1. boron subphosphide (space group R-3m, No. 166), neutral antisite P on the B sublattice (P(B)) (next to 5 B and 1 P), 28-atom simulation cell, P-rich chemical potentials: r2SCAN+D3(BJ) (remark: doubtful: it includes the strain energy of another functional's geometry) formation energy E_f 5.0 eV
2. TeSe5 (space group P1, No. 1), neutral interstitial Se (Se(i)), 30-atom simulation cell, Te-rich chemical potentials: GGA-PBE formation energy E_f 0.8 eV
3. Sr4Au4AsPBi2 (space group Imm2, No. 44), neutral antisite P on the Au sublattice (P(Au)) (next to 2 As and 1 P), pure-element reservoirs, 24-atom supercell: GGA-PBE (remark: doubtful) formation energy E_f 0.8 eV
4. CuAu-ordered Ga2AsSb, neutral vacant Ga site (Va(Ga)), pure-element reservoirs, 32-atom supercell: PET-MAD-S 1.6 (machine-learned potential) formation energy E_f 2.5 eV
5. cubic perovskite strontium metasilicate, neutral interstitial O (O(i)), pure-element reservoirs, 40-atom supercell: r²SCAN formation energy E_f 3.3 eV
6. GeSi3O8 (space group C2, No. 5), neutral vacant Si site (Va(Si)) (site 1 of 2), pure-element reservoirs, 24-atom supercell: GGA-PBEsol formation energy E_f 16.0 eV
7. InGa2AlSe6 (space group R3), neutral Ga interstitial, 30-atom cell, from the pure elements: PET-OMAD-S (machine-learned potential) formation energy E_f -0.4 eV
8. HfTiCN (space group R3m, No. 160), neutral antisite C on the N sublattice (C(N)), pure-element reservoirs, 28-atom supercell: MS2 (remark: doubtful: it includes the strain energy of another functional's geometry) formation energy E_f 1.8 eV
9. K4SnTe4 (space group P-43m), neutral Sn vacancy, 36-atom cell, from the pure elements: GGA-PBE (remark: doubtful: it includes the strain energy of another functional's geometry) formation energy E_f 3.1 eV
10. hcp osmium, neutral lattice vacancy (Va(Os)), +1.5% biaxial (0001) strain, 36-atom supercell, elemental reference states: r²SCAN (remark: doubtful: it includes the strain energy of another functional's geometry) formation energy E_f 3.3 eV
11. ZrN (space group P63/mmc), neutral N vacancy, 36-atom cell, Zr-rich: r²SCAN (remark: doubtful: it includes the strain energy of another functional's geometry) formation energy E_f -0.1 eV
12. Ge2SiN4 (space group I-42d, No. 122), neutral vacant Ge site (Va(Ge)), pure-element reservoirs, 28-atom supercell: PET-OMat-S+D3(BJ) (machine-learned potential) formation energy E_f 8.2 eV
13. NiCo (space group R-3m, No. 166), neutral vacant Co site (Va(Co)), 32-atom simulation cell, Ni-rich chemical potentials: MACE-MPA-0 (machine-learned potential) formation energy E_f 1.6 eV
14. Zn2CdO3 (space group P3m1, No. 156), neutral vacant Zn site (Va(Zn)) (site 2 of 2), pure-element reservoirs, 24-atom supercell: MACE-MPA-0+D3(BJ) (machine-learned potential) formation energy E_f 5.4 eV
15. SnGeSi10 (space group Cm, No. 8), neutral vacant Si site (Va(Si)) (site 1 of 10), pure-element reservoirs, 36-atom supercell: vdW-DF-cx (remark: doubtful: it includes the strain energy of another functional's geometry) formation energy E_f 2.0 eV
16. Si3GeSn2 (space group P3m1, No. 156), neutral antisite Si on the Sn sublattice (Si(Sn)) (next to 3 Ge and 1 Si), pure-element reservoirs, 24-atom supercell: MACE-MPA-0 (machine-learned potential) formation energy E_f 0.0 eV
17. elemental silicon (space group P-1, No. 2), neutral lattice vacancy (Va(Si)) (site 3 of 4), pure-element reservoirs, 32-atom supercell: GGA-PBEsol formation energy E_f 2.6 eV
18. rhombohedral gallium(III) fluoride, neutral Cu interstitial (Cu(i)), 32-atom simulation cell, F-rich chemical potentials: MS2 (remark: doubtful: it includes the strain energy of another functional's geometry) formation energy E_f 3.4 eV
19. Zn2GaAl3O8 (space group R-3m), neutral O vacancy (next to 3 Al and 1 Zn), 28-atom cell, from the pure elements: MACE-MPA-0 (machine-learned potential) formation energy E_f 6.4 eV
20. chalcopyrite MgSiP2 (space group I-42d), neutral Si-on-P antisite, 32-atom cell, from the pure elements: GGA-PBE formation energy E_f 2.1 eV
21. Al6As5Sb (space group P3m1), neutral As vacancy (site 2 of 5), 36-atom cell, from the pure elements: revPBE+D3(BJ) (remark: doubtful: it includes the strain energy of another functional's geometry) formation energy E_f 4.1 eV
22. SnSi4C5 (space group P3m1, No. 156), neutral vacant C site (Va(C)) (site 4 of 5), pure-element reservoirs, 30-atom supercell: PET-OMat-S (machine-learned potential) formation energy E_f 3.7 eV
23. CdHgSr4Ge2 (space group R-3m, No. 166), neutral vacant Sr site (Va(Sr)) (next to 1 Cd, 4 Ge and 3 Hg), pure-element reservoirs, 32-atom supercell: GGA-PBE (remark: doubtful: it includes the strain energy of another functional's geometry) formation energy E_f 0.9 eV
24. Al3SbP2 (space group Cc, No. 9), neutral vacant P site (Va(P)) (site 2 of 2), pure-element reservoirs, 36-atom supercell: r²SCAN formation energy E_f 4.4 eV